First-principles data

We ran DFT-PBEsol on a Si-on-Ti substitution (Si_{Ti}) in delta′-Ti2N (1/20 substitution) and found that its electronic DOS in a window of about ±0.4 eV centered on the Fermi energy is 0.484 states/eV per atom.
We ran DFT-PBEsol on Si substituting for Ga (site 1 of 3) in FeGa (R-3m) (1 in 13) and found that its electronic DOS in a window of about ±0.4 eV centered on the Fermi energy is 0.776 states/eV per atom, its spin polarization around the Fermi energy is -30.52 %, its net magnetic moment of the simulation cell (spin only) is 21.83 Bohr magnetons and its maximum atom-resolved spin moment is 1.977 Bohr magnetons.
When hafnium cobalt boride (HfCo2B2) (I4/mmm) is calculated with rev-vdW-DF2, the electronic DOS in a window of about ±0.4 eV centered on the Fermi energy is 0.458 states/eV per atom.
We ran DFT-r2SCAN on MgPt2Ga intermetallic (P4/mmm) and found that its electronic DOS in a window of about ±0.4 eV centered on the Fermi energy is 0.236 states/eV per atom.
When Ga substituting for Zn (site 2 of 4) in Hf3VZn8 (Cm) (1 in 24) is calculated with BEEF-vdW, the electronic DOS in a window of about ±0.4 eV centered on the Fermi energy is 0.659 states/eV per atom, the spin polarization around the Fermi energy is -18.06 %, the net magnetic moment of the simulation cell (spin only) is 4.985 Bohr magnetons and the maximum atom-resolved spin moment is 1.987 Bohr magnetons.
We ran vdW-DF-cx on Bi substituting for Ge (next to 3 Hf and 6 Ru) in HfRuGe (Cc) (1 in 12) and found that its electronic DOS in a window of about ±0.4 eV centered on the Fermi energy is 0.379 states/eV per atom.
We ran vdW-DF2 on Nb5Au2 intermetallic (I4/mmm) and found that its electronic DOS in a window of about ±0.4 eV centered on the Fermi energy is 0.932 states/eV per atom.
When a neutral vacant W site (Va_{W}) (site 2 of 2) in NbWCN (Cm) (calculated in a cell of 24 atoms) is calculated with DFT-HSE06, the electronic DOS in a window of about ±0.4 eV centered on the Fermi energy is 0.215 states/eV per atom.
We ran DFT-HSE06 on a neutral vacant Sr site (Va_{Sr}) in SrMg6Ga2 intermetallic (P4/mmm) (calculated in a cell of 36 atoms) and found that its electronic DOS in a window of about ±0.4 eV centered on the Fermi energy is 0.367 states/eV per atom.
When a Ga-on-Al substitution (Ga_{Al}) (next to 1 Ag, 6 Al and 5 Cu) in Ag3Cu2Al5 intermetallic (Cm) (1/15 substitution) is calculated with DFT-HSE06, the electronic DOS in a window of about ±0.4 eV centered on the Fermi energy is 0.215 states/eV per atom.
When spinel FeV2O4 is calculated with DFT (LDA), the electronic DOS in a window of about ±0.4 eV centered on the Fermi energy is 0.860 states/eV per atom and the maximum atom-resolved spin moment is 3.257 Bohr magnetons.
We ran DFT-PBEsol on a neutral interstitial H atom (H_{i}) in In4NAs2Sb (R3m) (calculated in a cell of 32 atoms) and found that its electronic DOS in a window of about ±0.4 eV centered on the Fermi energy is 0.142 states/eV per atom.
When a Cu-on-Mg substitution (Cu_{Mg}) in Mg2PdZn5 intermetallic (I4/mmm) (1/8 substitution) is calculated with MS1 (remark: doubtful: the k-mesh, or the interpolation on it, may be too coarse), the electronic DOS in a window of about ±0.4 eV centered on the Fermi energy is 0.266 states/eV per atom.
When ordered In0.5Ga0.5Se (P4/mmm) is calculated with optB88-vdW, the electronic DOS in a window of about ±0.4 eV centered on the Fermi energy is 0.402 states/eV per atom.
When a Cl-on-F substitution (Cl_{F}) in magnesium vanadium fluoride (MgVF6) (R-3) (1/24 substitution) is calculated with DFT-r2SCAN (remark: doubtful: the cells may differ in a second way, such as a distortion that only some of them made, so their differences needn't come from the stated change), the electronic DOS in a window of about ±0.4 eV centered on the Fermi energy is 0.115 states/eV per atom.
We ran DFT-HSE06 on a Cd-on-Al substitution (Cd_{Al}) (site 1 of 3) in Ca2Pt3CuAl4 intermetallic (C222) (1/12 substitution) and found that its electronic DOS in a window of about ±0.4 eV centered on the Fermi energy is 0.361 states/eV per atom.